[r2SCAN meta-GGA] SrIr3Sn2 (space group P6/mmm, #191): unscreened plasma energy of the conduction electrons = 5.01 eV, smallest principal value of unscreened ħω_p = 2.70 eV, first (lowest) plasmon energy = 4.46 eV, width of the transparent region above the plasmon frequency = 0.00 eV, −Re(ε)/Im(ε) at a wavelength of 633 nm = 0.20, solar absorptance αs (opaque) = 38 %
[r2SCAN meta-GGA] LaMn3Ge2 (space group P63/mmc, #194): dip position in the reflection spectrum = 440 nm, reflectivity at the dip = 36 %
[r2SCAN meta-GGA] InGa3 (space group P63/mmc, #194): formation enthalpy = 0.15 eV/atom
[r2SCAN+rVV10] FrMnP (space group P4/nmm, #129): main component Vzz of the EFG tensor at P = -0.32 ×10²¹ V/m², quadrupole asymmetry parameter for phosphorus = 0.00
[r2SCAN meta-GGA] La2MgHfO6 (space group P21/c): mh* (12° from c*) = 2.6 mₑ, mh* along b = 2.8 mₑ, hole mass 12° off the a-axis = 6.2 mₑ
[r2SCAN+rVV10] C2H6BiN9OS (space group P-1, #2): O 2p electron count per atom (filled states) = 4.8, mean energy of the filled oxygen 2p states measured from the valence band edge = -3.56 eV, N 2p electron count per atom (filled states) = 3.2, mean energy of the filled nitrogen 2p states measured from the valence band edge = -4.61 eV, H 1s electron count per atom (filled states) = 0.6, mean energy of the filled hydrogen 1s states measured from the valence band edge = -5.61 eV
[r2SCAN meta-GGA] ThGe2 (thorium digermanide) (space group Cmmm, #65): Ge 4p electron count per atom (filled states) = 2.6, occupied Ge 4p band center relative to the Fermi level = -2.61 eV
[r2SCAN+rVV10] La4SBr5 (space group C2/m, #12): nearest-neighbour La–S distance = 2.75 angstrom, nearest-neighbour La–Br distance = 3.03 angstrom
[r2SCAN meta-GGA] LiMgRhO4 (space group Imma, #74): E_above_hull = 47 meV atom⁻¹, atomization energy per atom = 4.56 eV/atom, crystal density = 4.37 g/cm3
[HSE06 hybrid DFT] MgV2O4 (space group P1): calculated E_gap = 2.25 eV
[r2SCAN meta-GGA] Hf3TiAs4 (space group P3m1, #156): nearest-neighbour Ti–As distance = 2.54 angstrom, nearest-neighbour Hf–As distance = 2.65 angstrom
[r2SCAN+rVV10] Rb2CeThS4 (space group P2/m, #10): Ce 5d contribution to N(EF) in states per eV per Ce atom = 0.98, Ce 4f contribution to N(EF) in states per eV per Ce atom = 1.39, Th 6d contribution to N(EF) in states per eV per Th atom = 1.42, Th 5f contribution to N(EF) in states per eV per Th atom = 0.36, S 3p contribution to N(EF) in states per eV per S atom = 0.080
[r2SCAN meta-GGA] ScMo2Mn9 (space group C2, #5): formation enthalpy = 0.09 eV/atom
[r2SCAN with spin–orbit coupling] RaCaBr4 (space group P2/c, #13): spin splitting of the valence band = 0.00 meV, k-linear spin-splitting coefficient of the valence band = 0.00 eV Å, spin-splitting energy ΔE (CB) = 0.00 meV, conduction-band spin-splitting constant α = 0.00 eV Å
[r2SCAN+U] monazite cerium phosphate: saturation magnetic polarisation Js = 0.15 T
[r2SCAN meta-GGA] MnZn2Ga (space group I4/mmm): lightness in the CIE L*a*b* color space = 82, color coordinate a* = -5, b* value = -3, CIELAB chroma C* = 6
[r2SCAN+rVV10] MgPuCl6 (space group C2/m, #12): nearest-neighbour Mg–Cl distance = 2.48 angstrom, nearest-neighbour Pu–Cl distance = 2.58 angstrom
[r2SCAN meta-GGA] BaPd2SnP (space group P4/nmm, #129): nearest-neighbour Pd–P distance = 2.48 angstrom, nearest-neighbour Pd–Sn distance = 2.78 angstrom, nearest-neighbour Ba–Pd distance = 3.32 angstrom
[r2SCAN meta-GGA] SrYPd4 (space group F-43m, #216): calculated E_gap = 0.00 eV
[r2SCAN meta-GGA] CaBi2SnO8 (space group Cmmm, #65): bulk modulus K = 145 GPa
[r2SCAN meta-GGA] La2Ni3PdGe4 (space group P-4m2, #115): volume-normalized absorption cross section of a small nanosphere in water (400–700 nm) = 20 μm²/μm³, volume-normalized absorption cross section of a small nanosphere in water (700–1350 nm) = 7.4 μm²/μm³
[r2SCAN meta-GGA] YMgRh (space group Pnma): elastic stiffness constant C11 = 131 GPa, elastic stiffness constant C12 = 73.6 GPa, elastic stiffness constant C13 = 54.3 GPa, elastic stiffness constant C22 = 115 GPa, elastic stiffness constant C23 = 76.4 GPa, elastic stiffness constant C33 = 124 GPa
[r2SCAN meta-GGA] Li2MnTi2S6 (space group C2/m, #12): average net Bader charge per Li atom = 0.90 e, average net Bader charge per Mn atom = 1.30 e, average net Bader charge per Ti atom = 1.89 e, average net Bader charge per S atom = -1.15 e
[r2SCAN meta-GGA] Ca2CuZn7 (space group P-4m2, #115): average Bader volume of Ca = 14.3 Å³, average Bader volume of Cu = 18.1 Å³, average Bader volume of Zn = 19.3 Å³